Computed values

harmonic transition-state theory on RPBE//rev-vdW-DF2 gives the reaction HCOOH* → HCOO* + H* on Rh(211) precovered with 2.8 CH2CHCH2 per nm² (1.07 nm² cell) (remark: the reactant is unbound in this method, so this means little) a log10 k_fwd (s⁻¹) at 200 °C of 11.3, a log10 k_fwd (s⁻¹) at 300 °C of 11.6 and a log10 k_fwd (s⁻¹) at 400 °C of 11.8.
optB86b-vdW on r2SCAN geometries predicts that an interstitial Os atom in orthorhombic TiSi (Pnma) (remark: not checked against measurements) has a dissolution energy of Os, referenced to bulk Os of 4.21 eV.
RPBE on r2SCAN geometries gives amorphous Ti42Si8N50 with one Ti atom replaced by Ru (averaged over sites) (remark: not checked against measurements; a learned potential made the glass; some hops don't start from their lowest state; the electronic state varies in some hops; other atoms move most in some hops; some hops differ from the host atom's; sites were chosen for an easy hop of the host's atom) a ΔQ relative to Ti self-diffusion (ΔEm − Eb, vacancy mechanism, Eb > 0 for attraction) of 0.08 eV.
LDA + Kubo-Greenwood on PBEsol geometries predicts that randomly placed Sc vacancies in Sc2Al (P63/mmc) (5.9 per 100 lattice sites, or 9% of the Sc sites, atoms at rest, averaged over directions) (remark: many defects may have changed form on relaxing) has a residual electrical resistivity of 165 micro-ohm cm and a residual electrical resistivity normalized by defect concentration of 28 μΩ cm per % of sites.
r²SCAN predicts that an O atom (bonded to 3 In and 1 Zn; 3.43 Å from the defect) at an O vacancy holding one H (charge +1; as H on metal; the missing O was bonded to 2 In and 2 Zn; nearest metals Zn at 1.8 Å, Zn at 2.0 Å, In at 2.1 Å, In at 3.0 Å and In at 3.7 Å) in amorphous In-Zn-O with In:Zn = 2:1 (remark: such values missed their lab check; a learned potential made the glass; includes a lasting rearrangement of the glass) has a ¹⁷O quadrupole coupling constant (C_Q) of 1.02 MHz and a quadrupole asymmetry parameter η of 0.55.
B3LYP-D4/C-PCM with no outer waters predicts that aqueous [Cd(C6H4O2)2(H2O)2]²⁻ (distorted trigonal bipyramidal, singlet, ligand bound by 3 phenolic O; ligand, in any protonation state: catecholate) has a d(O–H) of the most positively charged hydrogen of 0.969 Å, a zero-point energy correction of 573.7 kJ/mol and a cadmium coordination number (CN) of 5.
ωB97M-V/SMD//B3LYP-D4 predicts that the third TS in the Si-N bond-breaking reaction between OH⁻(aq) and the SiCN model cluster SiF3-NHSi(CH3)3 (3 further explicit waters, etchant at 1 mol/L, associative path; at this point: H transfer) has a WBI of the Si–N bond to the leaving group of 0.43, a charge of the central Si in Knizia's intrinsic atomic orbital scheme of 1.96 e and a partial charge on the leaving nitrogen from intrinsic atomic orbital analysis of -0.94 e.
r²SCAN predicts that a Hf atom (bonded to 6 O at 2.02 to 2.34 Å and 1 C at 2.23 Å; bonded to the added C; 3.1 Å into the monoclinic HfO2(010) from the electrode's outer plane) at C on O's site (1.5 Å outside the electrode's outer plane) in a stack of monoclinic-phase HfO2(010) capacitor with W(110) electrodes and 5.6 excess O atoms per nm² (remark: one small model of the interface) has a topological (Bader) charge of Hf in the ground state of 2.60 e and an on-site electron population difference, core-hole state minus ground state, in bands within ~1 eV of EF of 0.37.
HSE06//r2SCAN+rVV10 predicts that an In adatom on bare GaN(10-10) (remark: the same calculation in r2SCAN+rVV10 missed its lab check on barriers) has a hopping barrier along the easiest diffusion direction of 0.355 eV and a hopping diffusion barrier along the second easiest direction of 0.843 eV.
RPBE//r2SCAN+rVV10 predicts that the reaction H(surface) + HCl(g) → Cl(surface) + H2(g) on Ge(110), with one H on each top Ge atom, after replacing 4.4 H per nm² by Cl (1.36 nm² cell) (remark: r2SCAN+rVV10 missed its lab check on metals) has a mean differential reaction energy over the range from zero to this coverage of -0.41 eV and an incremental reaction energy, averaged from 2.2 per nm² up to this coverage of -0.36 eV.
rev-vdW-DF2 predicts that the reaction Al(CH3CH(CH2)CH3)2(Me-amd)* → Al(CH3CH(CH2)CH3)(Me-amd)* + CH3CH(CH2)CH3* on Al/Cu-terminated η2-CuAl(001) (axes b < c < a) (Me-amd: N,N'-dimethylacetamidinate) has a d(Al–C) at the transition state for the bond being cleaved of 2.50 Å, a magnitude of the imaginary vibrational wavenumber at the saddle point, slab kept rigid of 58 1/cm, a net Bader charge of the adsorbate at the transition state of -0.49 e and a zero-point energy contribution to the forward activation barrier of 0.00 eV.
r2SCAN+rVV10 predicts that a rearranged form of bare C54-TiSi2(001), after adsorbing 0.6 O per nm² (surface unit cell of 1.57 nm²) (remark: a rebuilt layer, which a real surface needn't reach; from a provisional projection) has a bond-averaged ICOHP before surface treatment for the surviving backbonds to Si and Ti of a surface Ti atom to which the treatment attaches 1 O of -1.91 eV and an average ICOHP per intact back bond to Si or Ti on the modified surface, for surface Ti coordinated by 1 added O of -1.75 eV.